Simulation summary

GdFe3(BO3)4 (R32) by r²SCAN+U → effective mass of conduction electrons within the a–b plane 31 m_e, c-axis electron effective mass 36 m_e